Simulation summary

Task: estimate the SCAN+rVV10 result for a V<sub>Ni</sub>[0] center in cubic NiAlSn [F-43m] (24-atom supercell, referenced to the pure elements) (remark: doubtful: it includes the strain energy of another functional's geometry).
Answer: E<sub>f</sub> 1.76 eV

Task: estimate the MACE-MPA-0 (machine-learned potential) result for a V<sub>Mn</sub>[0] center (site 1 of 4) in trigonal Ti<sub>3</sub>Mn<sub>8</sub>Al [P3m1] (36-atom supercell, referenced to the pure elements).
Answer: E<sub>f</sub> 2.74 eV

Task: estimate the PET-OMat-S (machine-learned potential) result for a V<sub>As</sub>[0] center (site 3 of 3) in orthorhombic Al<sub>6</sub>PAs<sub>5</sub> [C222] (48-atom supercell, referenced to the pure elements).
Answer: E<sub>f</sub> 3.69 eV

Q: What does SevenNet-0+D3(BJ) (machine-learned potential) give for a V<sub>S</sub>[0] center (2-fold site) in monoclinic In<sub>2</sub>Ga<sub>3</sub>P<sub>3</sub>S<sub>3</sub> [Pm] (33-atom supercell, referenced to the pure elements)?
A: The E<sub>f</sub> is 1.02 eV.

Task: estimate the BEEF-vdW result for a V<sub>Ni</sub>[0] center (site 3 of 4) in tetragonal Hf<sub>2</sub>Ni<sub>9</sub>Sn [P4/mmm] (48-atom supercell, referenced to the pure elements) (remark: doubtful: it includes the strain energy of another functional's geometry).
Answer: E<sub>f</sub> 1.74 eV

Q: What does PBEsol give for a Cd<sub>i</sub>[0] center in tetragonal EuCd<sub>11</sub> [I4<sub>1</sub>/amd] (24-site supercell, μ_Cd at the Cd-rich limit)?
A: The E<sub>f</sub> is 1.50 eV.

Task: estimate the PBEsol result for an Ag<sub>Au</sub>[0] center (site 4 of 4) in triclinic PdAu<sub>7</sub>Ag<sub>4</sub> [P-1] (24-atom supercell, referenced to the pure elements).
Answer: E<sub>f</sub> -0.03 eV

Q: What does MS-B86bl give for a H<sub>i</sub>[0] center in monoclinic K<sub>2</sub>RuBr<sub>6</sub> [C2/m] (36-atom supercell, referenced to the pure elements) (remark: doubtful: it includes the strain energy of another functional's geometry)?
A: The E<sub>f</sub> is 0.36 eV.

Task: estimate the r2SCAN result for a neutral Hg interstitial in MgCd6HgTe8 [P1] (32-atom cell, from the pure elements).
Answer: E<sub>f</sub> 1.32 eV

Q: What does PBEsol give for a V<sub>Sr</sub>[0] center in tetragonal Sr<sub>4</sub>RuFe<sub>3</sub>O<sub>12</sub> [P4/mmm] (40-atom supercell, referenced to the pure elements) (remark: doubtful)?
A: The E<sub>f</sub> is 6.84 eV.

Q: What does r²SCAN+D3(BJ) give for a neutral Ca-on-Pd antisite in Ca3Pd2 [R-3] (30-atom cell, Pd-rich) (remark: doubtful: it includes the strain energy of another functional's geometry)?
A: The E<sub>f</sub> is 3.71 eV.

Task: estimate the HSE06 result for a V<sub>Y</sub>[0] center in orthorhombic YCu<sub>4</sub>Ga [Cmmm] (36-atom supercell, referenced to the pure elements) (remark: doubtful: it includes the strain energy of another functional's geometry).
Answer: E<sub>f</sub> 3.39 eV

Q: What does PBEsol give for a V<sub>Co</sub>[0] center in orthorhombic Ca<sub>2</sub>CoCuN<sub>2</sub> [Pmmm] (24-atom supercell, referenced to the pure elements)?
A: The E<sub>f</sub> is 1.79 eV.

Q: What does HSE06 give for a V<sub>Al</sub>[0] center in orthorhombic LaIrAl [Pnma] (24-atom supercell, referenced to the pure elements) (remark: doubtful: it includes the strain energy of another functional's geometry)?
A: The E<sub>f</sub> is 2.38 eV.

Task: estimate the LDA result for a V<sub>Al</sub>[0] center in cubic Sr<sub>2</sub>RuAlO<sub>6</sub> [Fm-3m] (40-atom supercell, referenced to the pure elements) (remark: not the ground state; doubtful: it includes the strain energy of another functional's geometry).
Answer: E<sub>f</sub> 9.04 eV

Q: What does r²SCAN+D3(BJ) give for a neutral Al interstitial in SrCaAl4O8 [Imm2] (42-atom cell, from the pure elements)?
A: The E<sub>f</sub> is 4.37 eV.

Task: estimate the AM05 result for a V<sub>Si</sub>[0] center (site 5 of 6) in monoclinic SnSi<sub>6</sub> [C2/m] (42-site supercell, μ_Si at the Si-rich limit) (remark: doubtful: it includes the strain energy of another functional's geometry).
Answer: E<sub>f</sub> 3.22 eV

Task: estimate the PBEsol result for a neutral F interstitial in Ga3Al3N5As [P3m1] (48-atom cell, from the pure elements).
Answer: E<sub>f</sub> -3.72 eV

Task: estimate the r²SCAN+rVV10 result for an O<sub>i</sub>[0] center in tetragonal V<sub>4</sub>CrCo [P4/mmm] (24-atom supercell, referenced to the pure elements).
Answer: E<sub>f</sub> -2.71 eV

Task: estimate the r2SCAN result for neutral antisite copper on the cerium sublattice in Heusler CeCu₂In (32 atoms per supercell, pure elements as reference) (remark: doubtful: it includes the strain energy of another functional's geometry).
Answer: E<sub>f</sub> 1.00 eV

Q: What does PBEsol give for a neutral Ca interstitial in Ca2Pt3InAl4 [P-4m2] (30-atom cell, from the pure elements)?
A: The E<sub>f</sub> is 2.21 eV.

Q: What does r²SCAN+rVV10 give for a C<sub>i</sub>[0] center in tetragonal ScPd<sub>5</sub>Te [P4/mmm] (28-atom supercell, referenced to the pure elements) (remark: doubtful: it includes the strain energy of another functional's geometry)?
A: The E<sub>f</sub> is 2.87 eV.

Task: estimate the r2SCAN result for a neutral Co-on-S antisite in Cs2CoS2F [P-3m1] (24-atom cell, from the pure elements) (remark: doubtful).
Answer: E<sub>f</sub> 2.58 eV

Q: What does HSE06 give for a V<sub>Mo</sub>[0] center (site 4 of 4) in orthorhombic Mo<sub>5</sub>Cr<sub>3</sub>N<sub>8</sub> [Pmm2] (32-atom supercell, referenced to the pure elements) (remark: doubtful: it includes the strain energy of another functional's geometry)?
A: The E<sub>f</sub> is -5.49 eV.

Task: estimate the LDA result for a V<sub>Ga</sub>[0] center in monoclinic GaAl<sub>2</sub>Sb<sub>3</sub> [P2] (24-atom supercell, referenced to the pure elements).
Answer: E<sub>f</sub> 2.43 eV

Task: estimate the HSE06 result for a C<sub>Ge</sub>[0] center (next to 2 C) in orthorhombic Ge<sub>2</sub>Si<sub>3</sub>C<sub>5</sub> [Imm2] (50-atom supercell, referenced to the pure elements) (remark: doubtful: it includes the strain energy of another functional's geometry).
Answer: E<sub>f</sub> 0.22 eV

Task: estimate the r2SCAN result for a P<sub>As</sub>[0] center in orthorhombic In<sub>4</sub>NPAs<sub>2</sub> [Pmm2] (32-atom supercell, referenced to the pure elements).
Answer: E<sub>f</sub> -0.05 eV

Task: estimate the SevenNet-l3i5 (machine-learned potential) result for a neutral Sn vacancy in MgLaSn [I4/mmm] (30-atom cell, from the pure elements).
Answer: E<sub>f</sub> 1.99 eV

Task: estimate the r²SCAN+D3(BJ) result for a V<sub>Se</sub>[0] center (site 1 of 5) in monoclinic HfZr<sub>4</sub>Se<sub>10</sub> [C2/m] (30-atom supercell, referenced to the pure elements).
Answer: E<sub>f</sub> 3.70 eV

Q: What does r²SCAN+SOC give for a V<sub>Ir</sub>[0] center in cubic IrPt<sub>3</sub> [Pm-3m] (32-site supercell, μ_Ir at the Ir-rich limit)?
A: The E<sub>f</sub> is 0.40 eV.

Task: estimate the HSE06 result for a neutral Hg interstitial in Na2HgBr4 [Cmmm] (28-atom cell, from the pure elements) (remark: doubtful: it includes the strain energy of another functional's geometry).
Answer: E<sub>f</sub> 0.75 eV

Task: estimate the HSE06 result for a Nb<sub>Al</sub>[0] center (next to 8 Al, 2 Mo, 1 Nb and 1 Ti) in tetragonal TiNbMo<sub>2</sub>Al<sub>12</sub> [I4/mmm] (32-atom supercell, referenced to the pure elements) (remark: doubtful: it includes the strain energy of another functional's geometry).
Answer: E<sub>f</sub> 1.57 eV